First-principles data

[PBEsol] Au4AgCu2Sn5 in P3m1, no. 156, Ga-for-Au substitution (site 2 of 4), 1 in 12: density of states within about 0.4 eV of the Fermi level = 0.383 states/eV per atom
[LDA] YGaI4 in C2/m, no. 12, ultrathin sheet, 3 layers: ionization potential = 5.45 eV
[r²SCAN] Rb2TaSBr5 in I4mm: mean electron mass = 1.34 electron masses
[r²SCAN] ordered Ga6Te2.5Se0.5S2 in P2/m, no. 10 (remark: doubtful: it includes the strain energy of another functional's geometry): energy of formation = -0.24 eV per atom
[PET-MAD-S 1.6 (machine-learned potential)] MgTi2CuZn2CdSi2 in Amm2, no. 38: bulk modulus = 103 GPa
[HSE06] Ti2PtNi2 (100) in P4/mbm, no. 127, 10.1 Å film (remark: doubtful: it includes the strain energy of another functional's geometry): surface energy = 2.45 J/m²
[r²SCAN+D3(BJ)] Ti2WCu4Al in P21/m, (010) surface, 8.4 Å film: work function = 3.85 eV
[r²SCAN+SOC] Ba8Bi5Se in I-4, no. 82, neutral Ba vacancy (9-fold site), 28-atom cell: density of states within about 0.4 eV of the Fermi level = 0.587 states/eV per atom
[rev-vdW-DF2] Sr2Rh3Sn in R-3m, no. 166, Ca-for-Sr substitution, 1 in 8: density of states within about 0.4 eV of the Fermi level = 0.738 states/eV per atom
[PBEsol] MgRh2In in Fm-3m, Ag substituting for Mg, 25% Ag: density of states within about 0.4 eV of the Fermi level = 0.543 states/eV per atom
[r²SCAN+rVV10] Sr3AlO in Pm-3m: energy of formation = -1.31 eV per atom
[LDA] TiMoSTe3 in P3m1, no. 156, neutral S antisite on the Mo site, 54-atom cell: largest spin moment on one atom = 0.000 μB
[AM05] ordered Sc0.5In0.5N in P3m1, no. 156, Pb-for-Sc substitution (site 1 of 3), 1 in 9 (remark: doubtful: the moment doesn't fit the electron count, so bands are partly filled on this k-mesh): net spin moment of the cell = 0.875 μB, largest spin moment on one atom = 0.122 μB
[LDA] CoSeBr in Pmmn, neutral Co vacancy, 24-atom cell: density of states within about 0.4 eV of the Fermi level = 0.785 states/eV per atom, net spin moment of the cell = 0.022 μB, largest spin moment on one atom = 0.008 μB
[r²SCAN+SOC] Hf2NiCu3Al2 in P3m1, no. 156, Sc-for-Hf substitution (14-fold site), 1 in 8: density of states within about 0.4 eV of the Fermi level = 0.410 states/eV per atom
[r²SCAN] manganese aluminum in Pm-3m, no. 221, Co-for-Al substitution, 1 in 16: substitution energy = -0.14 eV